Computed values

We ran HSE06 on r2SCAN geometries on Zn2SnO4 (P4122):W_Zn 6.25%, 1.5×10²¹ cm⁻³ (dopants: neutral and periodic, site neighbors: 6 O, lattice: undoped r2SCAN, site symmetry: 2, SOC: off) (remark: not checked against measurements; unreliable, as the coarse k-mesh may polarize the carriers falsely) and found that its spin splitting of the valence band edge (minority minus majority) is 0.029 eV and its spin splitting of the conduction band edge (minority minus majority) is 0.041 eV.
When InGaZnO4 (R3m) with Nb on 11.1% of the Ga sites (1.4×10²¹ cm⁻³) (crystal with Ga and Zn in separate layers, periodic array of neutral dopants, at the undoped r2SCAN lattice, site symmetry m, no spin-orbit coupling) is calculated with HSE06 on r2SCAN geometries (remark: not checked against measurements; another form is close in energy, and other methods may prefer it; unreliable, as the coarse k-mesh may polarize the carriers falsely), the spin splitting of the valence band edge (minority minus majority) is 0.009 eV and the spin splitting of the conduction band edge (minority minus majority) is 0.017 eV.